Computed values

formula  case  method  remark  result
amorphous Si3N4 surface with 4.3 NH2 nm⁻² and 4.3 NH nm⁻²  reaction [C6H4N3]* + HfCl4 → Cl* + [C6H4N3]HfCl3 at a full inhibitor layer of benzotriazole (bound by benzotriazole + NH2* → C6H4N3* + NH3; 3.4 per nm²), less one molecule per cell,, supercell area 1.16 nm², p_gas = 10 Pa  transition-state theory on HSE06-D3(BJ)//r²SCAN+rVV10  not checked against measurements; an unconfirmed saddle; its edge-sharing tetrahedra may be unusually reactive; one patch of a glass that a learned potential made; the slab has a lower form; with estimated vibrations  log10 of the net rate per site in s⁻¹ at 150 °C, for this reaction in the absence of competing ones -1.0; log10 of the net rate per site in s⁻¹ at 250 °C, for this reaction in the absence of competing ones 2.9; log10 of the net rate per site in s⁻¹ at 350 °C, for this reaction in the absence of competing ones 3.5
methylated amorphous SiO2 (a model of SiOCH), with 2.8 Si-CH3 and 1.4 OH per nm²  reaction C2H3O2* + H2 → AcOH + H* at a full inhibitor layer of acetic acid (bound by AcOH + OH* → C2H3O2* + H2O; 0.7 per nm²), 1.45 nm² cell, gas at 10 Pa  transition-state theory on rev-vdW-DF2//r²SCAN+rVV10  r2SCAN+rVV10 missed its lab check on layers' densities and losses; one patch of a glass that a learned potential made; the slab may have a lower form  log10 of the net rate per site in s⁻¹ at 150 °C, for this reaction in the absence of competing ones -14.9; log10 of the net rate per site in s⁻¹ at 250 °C, for this reaction in the absence of competing ones -11.6; log10 of the net rate per site in s⁻¹ at 350 °C, for this reaction in the absence of competing ones -9.4; log10 of the net rate per site in s⁻¹ at 450 °C, for this reaction in the absence of competing ones -7.8
bare W(110) slab  reaction Mo(NtBu)2(NMe2)2 → Mo(NtBu)2(NMe2)* + NMe2* (Mo(NtBu)2(NMe2)2 = bis(tert-butylimido)bis(dimethylamido)molybdenum) at a full inhibitor layer of trimethoxy(propyl)silane (bound by Si(nPr)(OMe)3 → SiC5H13O2* + CH2O* + ½ H2; 2.0 per nm²), supercell area 1.48 nm², p_gas = 10 Pa  transition-state theory on rev-vdW-DF2//r²SCAN+rVV10  not checked against measurements; a product has no bond to the surface, and might desorb; the inhibitors move aside, over an unknown barrier; with estimated vibrations  log10 of the net rate per site in s⁻¹ at 150 °C, for this reaction in the absence of competing ones -39.1; log10 of the net rate per site in s⁻¹ at 250 °C, for this reaction in the absence of competing ones -32.9; log10 of the net rate per site in s⁻¹ at 350 °C, for this reaction in the absence of competing ones -28.7
bare Ru(0001) slab  reaction Ru(chd)(CO)3 → Ru(chd)(CO)2* + CO* (Ru(chd)(CO)3 = tricarbonyl(1,3-cyclohexadiene)ruthenium) at a full inhibitor layer of 3-hexyne (bound by hexyne → C6H9* + ½ H2; 3.2 per nm²), supercell area 1.57 nm², p_gas = 10 Pa  transition-state theory on optB88-vdW//r²SCAN+rVV10  not checked against measurements; a higher saddle may lie on the way; from a constrained structure, not a true saddle; with estimated vibrations  log10 of the net rate per site in s⁻¹ at 150 °C, for this reaction in the absence of competing ones -16.8; log10 of the net rate per site in s⁻¹ at 250 °C, for this reaction in the absence of competing ones -14.4; log10 of the net rate per site in s⁻¹ at 350 °C, for this reaction in the absence of competing ones -13.8
amorphous Al2O3 with 7.2×10¹⁴ OH/cm²  reaction HBpin → B(pin)* + H* (HBpin = pinacolborane), supercell area 1.11 nm², p_gas = 10 Pa  transition-state theory on ωB97M-V//r²SCAN+rVV10  r2SCAN+rVV10 missed its lab check on sticking probabilities; includes a surface proton's move; one patch of a glass that a learned potential made; the product can fall back, so it assumes a further step that takes 1 s; the product is barely a minimum; the slab has a lower form; with estimated vibrations  log10 of the net rate per site in s⁻¹ at 150 °C, for this reaction in the absence of competing ones -8.9; log10 of the net rate per site in s⁻¹ at 250 °C, for this reaction in the absence of competing ones -9.1; log10 of the net rate per site in s⁻¹ at 350 °C, for this reaction in the absence of competing ones -10.0; log10 of the net rate per site in s⁻¹ at 450 °C, for this reaction in the absence of competing ones -10.7